Computed values

Q: What does HSE06 hybrid DFT give for the (001) surface of YZr2N3 in I4/mmm (7.0 Å film) (remark: doubtful: it includes the strain energy of another functional's geometry)?
A: The surface energy γ is 1.75 J/m^2.